Simulation summary

Calculations on migration of the vanadium interstitial in hexagonal tantalum(III) nitride (TaN) (P-6m2, hexagonal) with r²SCAN (remark: not checked against measurements) yield an Em in the (001) plane of 2.92 eV, a barrier to long-range 3D migration of 3.20 eV and a solution energy at the highest saddle point, relative to bulk V of 12.54 eV. Calculations on migration of the lanthanum interstitial in fluorite calcium difluoride (path: the lowest for long-range travel, charge +3) with r²SCAN (remark: not checked against measurements) yield a diffusion energy barrier of 3.21 eV, a pressure derivative of the migration barrier, dE_m/dP of 15.9 Å^3, a dE_m/dε for in-plane biaxial strain, (001) plane (ε > 0 in tension, min. over orientations) of -181 meV/%, a maximum ∂Em/∂ε_biax over orientations, (001) plane, tensile strain positive of -99 meV/%, a (∂Em/∂ε)_min over orientations, uniaxial stress along [110], tension positive of -55 meV/% and a max. dE_m/dε over orientations (uniaxial stress ∥ [110], tensile ε > 0) of -14 meV/%. Calculations on vacancy-mediated migration of calcium in tetragonal Ti2CN (I4_1/amd, tetragonal) (ordered alloy, substitutional on the Ti site, paired with a Ti vacancy) with RPBE on r2SCAN geometries (remark: not checked against measurements; activation energies built on it missed their lab check) yield a barrier to long-range 3D migration of 4.09 eV and a highest saddle-point energy for solute jumps, relative to the most stable solute–vacancy pair of 3.34 eV. Calculations on Ni migration by the vacancy mechanism in RhAl (Pm-3m) (on Rh's site, paired with a vacancy of Rh) with RPBE on r2SCAN geometries (remark: not checked against measurements; an upper bound; activation energies built on it missed their lab check) yield a barrier to long-range 3D migration of 3.16 eV and a highest saddle-point energy for solute jumps, relative to the most stable solute–vacancy pair of 2.62 eV. With optB86b-vdW on r2SCAN geometries, we obtain for Be migration by the vacancy mechanism in MoC (P-6m2) (on Mo's site, paired with a vacancy of Mo) (remark: not checked against measurements; activation energies built on it missed their lab check) an Em in the (001) plane of 2.57 eV, an Em (3D), upper bound of 3.31 eV and a highest saddle-point energy for solute jumps, relative to the most stable solute–vacancy pair of 0.30 eV. Calculations on vacancy-mediated migration of cadmium in cubic IrAl (Pm-3m, cubic) (substituting for Ir, as a complex with a vacant Ir site) with optB86b-vdW on r2SCAN geometries (remark: not checked against measurements; an upper bound; activation energies built on it missed their lab check) yield a barrier to long-range 3D migration of 4.35 eV and a highest saddle-point energy for solute jumps, relative to the most stable solute–vacancy pair of 1.18 eV. With PBEsol, we obtain for Cr migration by the interstitial mechanism in anatase TiO2 (I41/amd) (path: the lowest for long-range travel, charge +3) (remark: not checked against measurements) a diffusion energy barrier of 0.93 eV. Calculations on the Si adatom on Si-terminated C11b MoSi2(112) (top atoms shifted to the lowest form found in the cut's own cell) with RPBE (remark: the same calculation in r2SCAN missed its lab check on pure metals' adatoms; may depend on the cell's size; this form of the face wouldn't be stable in equilibrium) yield a migration energy perpendicular to [11-1] of 0.64 eV. With PBEsol, we obtain for Ga migration by the interstitial mechanism in rhombohedral LaAlO3 (R-3c) (path: the lowest for long-range travel along one line, charge +3) (remark: not checked against measurements) a diffusion energy barrier of 0.53 eV. Calculations on Li migration by the interstitial mechanism in VN (P-6m2) with optB86b-vdW on r2SCAN geometries (remark: not checked against measurements; a structure wasn't relaxed in its final electronic state) yield a migration barrier Em (∥ [001]) of 3.60 eV, an Em (3D), upper bound of 4.51 eV and a solution energy at the highest saddle point, relative to bulk Li of 6.87 eV. With RPBE on r2SCAN geometries, we obtain for Zn migration by the interstitial mechanism in Nb (Im-3m) (remark: not checked against measurements; activation energies built on it missed their lab check) a barrier to long-range 3D migration of 0.12 eV. With optB86b-vdW on r2SCAN geometries, we obtain for vacancy-mediated migration of tin in orthorhombic iridium monosilicide (IrSi) (Pnma, orthorhombic) (Si sublattice, paired with V_Si, lattice parameters b < a < c) (remark: not checked against measurements; an upper bound; activation energies built on it missed their lab check) a migration barrier Em (∥ [010]) of 1.43 eV, an Em (3D), upper bound of 2.71 eV and a highest saddle-point energy for solute jumps, relative to the most stable solute–vacancy pair of 0.92 eV. With PBEsol, we obtain for diffusion of the pair of substitutional Ag and a vacancy on Ni sites along the Σ5 (310)[001] symmetric tilt grain boundary in CsCl-type NiAl (remark: not checked against measurements; a lower path may exist) a [001] migration barrier of 2.09 eV. With HSE06 on r2SCAN geometries, we obtain for vacancy-mediated migration of silicon in hexagonal hafnium diboride (HfB2) (P6/mmm, hexagonal) (substituting for Hf, as a complex with a vacant Hf site) (remark: not checked against measurements; a hybrid on so coarse a k-mesh is unreliable in a metal; activation energies built on it missed their lab check) an Em in the (001) plane of 4.98 eV and a highest saddle-point energy for solute jumps, relative to the most stable solute–vacancy pair of 4.98 eV. Calculations on Rh migration by the vacancy mechanism in HfC (Fm-3m) (on Hf's site, paired with a vacancy of Hf) with RPBE on r2SCAN geometries (remark: not checked against measurements; a lower path may be missing; activation energies built on it missed their lab check) yield a barrier to long-range 3D migration of 4.47 eV and a highest saddle-point energy for solute jumps, relative to the most stable solute–vacancy pair of 3.23 eV. With RPBE on r2SCAN geometries, we obtain for migration of the chromium interstitial in hexagonal Ti2AlC (P6_3/mmc, hexagonal) (remark: not checked against measurements) an Em in the (001) plane of 0.23 eV, an Em (3D), upper bound of 4.60 eV and a solution energy at the highest saddle point, relative to bulk Cr of 2.33 eV. Calculations on Ti migration by the vacancy mechanism in RuSi (Pm-3m) (on Si's site, paired with a vacancy of Si) with PBEsol on r2SCAN geometries (remark: not checked against measurements; activation energies built on it missed their lab check) yield a barrier to long-range 3D migration of 3.86 eV and a highest saddle-point energy for solute jumps, relative to the most stable solute–vacancy pair of 3.86 eV. Calculations on migration of the vanadium interstitial in tetragonal Ta4N3 (I4/mmm, tetragonal) (vacancy-ordered B1 superstructure) with PBEsol on r2SCAN geometries (remark: not checked against measurements) yield a barrier to long-range 3D migration of 2.83 eV and a solution energy at the highest saddle point, relative to bulk V of 8.87 eV. With RPBE on r2SCAN geometries, we obtain for Hf migration by the vacancy mechanism in TaSi2 (P6222) (on Ta's site, paired with a vacancy of Ta) (remark: not checked against measurements; an upper bound; activation energies built on it missed their lab check) a migration barrier Em (∥ [001]) of 5.41 eV, an Em (3D), upper bound of 5.43 eV and a highest saddle-point energy for solute jumps, relative to the most stable solute–vacancy pair of 4.65 eV. Calculations on migration of the iron interstitial in hafnon (hafnium(IV) silicate) (path: the lowest for long-range travel along one line, charge +3) with r²SCAN (remark: not checked against measurements) yield a diffusion energy barrier of 0.33 eV and a pressure derivative of the migration barrier, dE_m/dP of 0.9 Å^3. With r²SCAN, we obtain for vacancy-mediated migration of bismuth in tetragonal copper dialuminide (CuAl2) (I4/mcm, tetragonal) (substituting for Al, as a complex with a vacant Al site) (remark: not checked against measurements; an upper bound; activation energies built on it missed their lab check) a migration barrier Em (∥ [001]) of 1.10 eV, an upper limit of the migration energy within the (110) plane of 1.23 eV, an Em (3D), upper bound of 1.31 eV and a highest saddle-point energy for solute jumps, relative to the most stable solute–vacancy pair of 0.81 eV. Calculations on diffusion of the pair of substitutional S and a vacancy on Si sites along the coincidence interface of C54 TiSi2(001) with Si-terminated 3C-SiC(111) (SiC strained 1.6% and 1% to fit a 3:7 ratio of surface cells at 10.7° rotation, in the setting with a shortest and c longest) with r²SCAN (remark: this method missed its lab check; an idealized interface) yield a [110] migration barrier of 2.41 eV, an Em (in-plane, ⊥ [110]) of 2.41 eV, a lowest-direction migration energy relative to bulk of 1.52 eV and a migration barrier in the easiest direction minus the bulk's, plus the segregation energy of -0.98 eV. Calculations on Pt migration by the vacancy mechanism in AuAl2 (Fm-3m) (starting from Pt on Al's site and a vacancy of Al, whose lowest pair has Pt moved to Au's site) with optB86b-vdW on r2SCAN geometries (remark: not checked against measurements; activation energies built on it missed their lab check) yield a barrier to long-range 3D migration of 1.44 eV and a highest saddle-point energy for solute jumps, relative to the most stable solute–vacancy pair of 1.44 eV. With RPBE, we obtain for diffusion of the pair of substitutional Mg and a vacancy on Si sites in bulk C11b WSi2 (remark: not checked against measurements) an energy barrier for migration of 0.78 eV. Calculations on Os migration by the vacancy mechanism in ScAl (Pm-3m) (starting from Os on Sc's site and a vacancy of Sc, whose lowest pair has Os moved to Al's site) with PBEsol on r2SCAN geometries (remark: not checked against measurements; activation energies built on it missed their lab check) yield a barrier to long-range 3D migration of 1.84 eV and a highest saddle-point energy for solute jumps, relative to the most stable solute–vacancy pair of 1.84 eV. With PBEsol, we obtain for diffusion of the interstitial N along the coincidence interface of Al3Sc(111) with Ru(0001) (matched at 3:13 surface cells, rotated by 16.1°, Ru strained by 2.7% and 2.7%) (remark: the same calculation in r2SCAN missed its lab check; an idealized interface) a [10-1] migration barrier of 1.09 eV, a [-12-1] migration barrier of 1.09 eV, a lowest-direction migration energy relative to bulk of -0.01 eV and a migration barrier in the easiest direction minus the bulk's, plus the segregation energy of -0.62 eV. Calculations on vacancy-mediated migration of beryllium in tetragonal Ru2Al3 (I4/mmm, tetragonal) (substituting for Ru, as a complex with a vacant Ru site) with PBEsol on r2SCAN geometries (remark: not checked against measurements; activation energies built on it missed their lab check) yield an Em in the (001) plane of 3.14 eV, an Em (3D), upper bound of 5.50 eV and a highest saddle-point energy for solute jumps, relative to the most stable solute–vacancy pair of 3.14 eV. Calculations on Hf migration by the vacancy mechanism in NbB2 (P6/mmm) (on Nb's site, paired with a vacancy of Nb) with r²SCAN (remark: not checked against measurements; the ideal crystal is unstable in this method; activation energies built on it missed their lab check) yield an Em in the (001) plane of 6.28 eV, an Em (3D), upper bound of 9.36 eV and a highest saddle-point energy for solute jumps, relative to the most stable solute–vacancy pair of 6.28 eV. Calculations on vacancy-mediated migration of gallium in cubic titanium(III) nitride (TiN) (Fm-3m, cubic) (substituting for N, as a complex with a vacant N site) with PBEsol on r2SCAN geometries (remark: not checked against measurements; activation energies built on it missed their lab check) yield a barrier to long-range 3D migration of 2.83 eV and a highest saddle-point energy for solute jumps, relative to the most stable solute–vacancy pair of 2.33 eV. Calculations on diffusion of the pair of substitutional S and a vacancy on Sc sites along the Σ5 (210)[001] symmetric tilt grain boundary in L12 Al3Sc with PBEsol (remark: not checked against measurements; a path might leave an antisite behind; a lower path may exist) yield a [1-20] migration barrier of 2.01 eV. With RPBE on r2SCAN geometries, we obtain for vacancy-mediated migration of tantalum in hexagonal osmium (Os) (P6_3/mmc, hexagonal) (substituting for Os, as a complex with a vacant Os site) (remark: not checked against measurements) an Em in the (001) plane of 2.99 eV, an Em (3D), upper bound of 3.12 eV, a highest saddle-point energy for solute jumps, relative to the most stable solute–vacancy pair of 2.09 eV and a solute–vacancy binding enthalpy at 0 K (positive when the pair is bound) of 0.15 eV. Calculations on vacancy-mediated migration of yttrium in cubic ruthenium monoaluminide (RuAl) (Pm-3m, cubic) (substituting for Al, as a complex with a vacant Al site) with RPBE on r2SCAN geometries (remark: not checked against measurements; a structure wasn't relaxed in its final electronic state; an upper bound; activation energies built on it missed their lab check) yield a barrier to long-range 3D migration of 3.24 eV and a highest saddle-point energy for solute jumps, relative to the most stable solute–vacancy pair of 2.33 eV.